Computed values

| Formula | Space group | System | Theory | Calculated smallest direct gap [eV] |
|---|---|---|---|---|
| Fr2Tl3I5 | C2/m | (010) surface, 7.6 Å film | HSEsol | 3.314 |
| triclinic Bi3Sb3S4Te5 | P1 | 2D slab, 2 layers thick | HSE06+D3 | 0.812 |